According to LDA, CdZnMoWO8 in P2 has an electron effective mass of 1.84 m_e.
According to PBEsol, GeIn2O7Si in Cm has an electron effective mass of 0.27 m_e.
At the r2SCAN level, cotunnite-type ZrO2 in Pnma shows an electron effective mass of 1.16 m_e.
According to PBE, In2N4ScY in Pmm2 has an electron effective mass of 0.23 m_e.
At the PBEsol level, Mg3Zn3S2Se3Te in Pm shows an electron effective mass of 0.16 m_e.
According to PBEsol, Sr2HfZrO6 in I4/m has an electron effective mass of 0.67 m_e.
At the PBE level, InO3Sc in R3c shows an electron effective mass of 0.39 m_e.
According to PBE, BrCl3Li4 in R-3m has an electron effective mass of 0.45 m_e.
At the PBEsol level, AlGaIn2O6 in R3 shows an electron effective mass of 0.23 m_e.
According to AM05, Cs4I3Br in Im-3m has an electron effective mass of 0.29 m_e.
At the r2SCAN level, GeO8SiSn2 in Pmmm shows an electron effective mass of 0.25 m_e.
At the PBE level, AgCu3O2 in R-3m shows an electron effective mass of 1.07 m_e.
At the r2SCAN level, C4Si3Sn in P-43m shows an electron effective mass of 0.50 m_e.
At the PBE level, Cs4NaLi3Si2O8 in P1 shows an electron effective mass of 0.45 m_e.
According to rev-vdW-DF2, ScGeBiTe4 in R3m has an electron effective mass of 0.50 m_e.
According to PBE, Cd2HgS4SeZn2 in Cm has an electron effective mass of 0.09 m_e.
According to PBE+D3, Al3As3In2P2 in Imm2 has an electron effective mass of 0.33 m_e.
According to LDA, K2BiSbF12 in Cmmm has an electron effective mass of 1.65 m_e.
At the LDA level, a sheet of BiSbTe3 in R3m (1 layer) shows an electron effective mass of 0.09 m_e.
At the PBE+D3(BJ) level, CdCl2I2Rb2 in I4/mmm shows an electron effective mass of 0.44 m_e.
According to PBE, ScZnAlO4 in R3m has an electron effective mass of 0.43 m_e.
According to LDA, S5Se3Sn4 in Cm has an electron effective mass of 0.43 m_e.
According to r2SCAN, Ga3InP3Sb in P1 has an electron effective mass of 0.11 m_e.
At the PBEsol level, Sc2AlInO6 in R3 shows an electron effective mass of 0.49 m_e.
At the r2SCAN level, orthorhombic germanium monosulfide in Pnma shows an electron effective mass of 0.26 m_e.
According to PBE+D3(BJ), a two-dimensional (2D) nanosheet of H2Mg4O5 in P-3m1 (N = 2 layers) has an electron effective mass of 0.91 m_e.
At the BLYP+D3 level, Cd12S10SeTe in P1 shows an electron effective mass of 0.11 m_e.
At the PBE level, Al5As6Ga2InP2 in Pm shows an electron effective mass of 0.09 m_e.
According to PBE, Pb6S5Se in C2/m (remark: doubtful) has an electron effective mass of 0.15 m_e.
According to r2SCAN, Ag2AlGaSe4 in I-4 has an electron effective mass of 0.13 m_e.
According to r2SCAN, a sheet of WMoO6 in Pmn21 (2 layers) has an electron effective mass of 0.52 m_e.
At the rVV10 level, GeO5W in Pmma (remark: doubtful: the gap is so narrow that the bands may be inverted) shows an electron effective mass of 0.23 m_e.